DFT results

the reaction Ru(dmbd)* → Ru* + dmbd* on Ru(10-15) (dmbd: 2,3-dimethylbutadiene) was studied in harmonic transition-state theory on optB88-vdW//rev-vdW-DF2 (remark: the same calculation in rev-vdW-DF2 missed its lab check on barriers), where its log10 k_fwd (s⁻¹) at 200 °C equals 8.8, its log10 k_fwd (s⁻¹) at 300 °C equals 9.5, its log10 k_fwd (s⁻¹) at 400 °C equals 10.0 and its log10 of the reverse rate constant in s⁻¹ at 300 °C, per site at unit coverages equals 7.4.

Within harmonic transition-state theory on rev-vdW-DF2, the reaction RhCp(CO)2* → Rh(CO)2* + (Cp)* on Rh(111) precovered with 1.9 (Cp) per nm² (1.57 nm² cell) (remark: this method missed its lab check on clean surfaces' barriers; DFT didn't follow the whole path; may be too fast, as any rise to the separated fragments isn't counted) is found to have a log10 k_fwd (s⁻¹) at 200 °C of 3.1, a log10 k_fwd (s⁻¹) at 300 °C of 4.6, a log10 k_fwd (s⁻¹) at 400 °C of 5.7 and a log10 γ (reaction probability per gas-phase collision with the surface, no blocking by the layer, 300 °C) of 0.0.

the dissociation of adsorbed Al(N(CH3)2) into Al* and N(CH3)2* on Mo(321) was studied in harmonic transition-state theory on rev-vdW-DF2 (remark: this method missed its lab check on barriers), where its log10 k_fwd (s⁻¹) at 200 °C equals 8.0, its log10 k_fwd (s⁻¹) at 300 °C equals 8.9, its log10 k_fwd (s⁻¹) at 400 °C equals 9.6 and its log10 of the reverse rate constant in s⁻¹ at 300 °C, per site at unit coverages equals 4.6.

the decomposition of adsorbed cyclo[CH(O)CHCH2CH2CHCH] to adsorbed 1,3-cyclohexadiene and adsorbed O on Ir(111) (chd: 1,3-cyclohexadiene) was studied in harmonic transition-state theory on r2SCAN+rVV10//rev-vdW-DF2 (remark: the same calculation in rev-vdW-DF2 missed its lab check on barriers), where its log10 k_fwd (s⁻¹) at 200 °C equals 1.6, its log10 k_fwd (s⁻¹) at 300 °C equals 3.7, its log10 k_fwd (s⁻¹) at 400 °C equals 5.2 and its log10 of the reverse rate constant in s⁻¹ at 300 °C, per site at unit coverages equals -1.9.

the reaction CH3NH2* → CH3* + NH2* on Si/Ti-terminated C54-TiSi2(131) (axes a < b < c) was studied in harmonic transition-state theory on RPBE//rev-vdW-DF2, where its log10 k_fwd (s⁻¹) at 200 °C equals -9.4, its log10 k_fwd (s⁻¹) at 300 °C equals -5.6, its log10 k_fwd (s⁻¹) at 400 °C equals -3.0, its log10 of the reverse rate constant in s⁻¹ at 300 °C, per site at unit coverages equals -7.1 and its log10 of the probability of reaction per surface impingement from the gas at 300 °C equals -13.3.

the dissociation of adsorbed CH3CH2CH2CH into adsorbed CH3CH2CH2C and H on Ni/Si-terminated NiSi(010) (b < a < c setting) was studied in harmonic transition-state theory on optB88-vdW//rev-vdW-DF2 (remark: the same calculation in rev-vdW-DF2 missed its lab check on barriers), where its log10 k_fwd (s⁻¹) at 200 °C equals 4.5, its log10 k_fwd (s⁻¹) at 300 °C equals 6.0, its log10 k_fwd (s⁻¹) at 400 °C equals 7.1 and its log10 of the reverse rate constant in s⁻¹ at 300 °C, per site at unit coverages equals 7.1.